## aminated m-HfO2(001) slab carrying bridge-bonded NH2 (3.8 nm⁻²) and bridge-bonded OH (3.8 nm⁻²), reaction N-H* + Hf(NMe2)4 → N-Hf(NMe2)3* + HNMe2 (Hf(NMe2)4 = tetrakis(dimethylamido)hafnium), supercell area 1.06 nm², p_gas = 10 Pa
transition-state theory on rev-vdW-DF2//r²SCAN+rVV10 results
remark: this method missed its lab check on sticking probabilities; crowded by its periodic images; the slab has a lower form; with estimated vibrations
decadic logarithm of the rate coefficient in s⁻¹ for reaction out of the adsorbed state at 250 °C: 9.4

## Ru(0001) (clean surface), H2O adsorbed on a full inhibitor layer of N,N-dimethylaniline (bound by PhNMe2 → C8H10N* + ½ H2; 1.9 per nm²), 1.57 nm² of surface per supercell
RPBE//r²SCAN+rVV10 results
remark: r2SCAN+rVV10 missed its lab check on layers' densities and losses
molecular ΔE_ads (negative for binding): 0.08 eV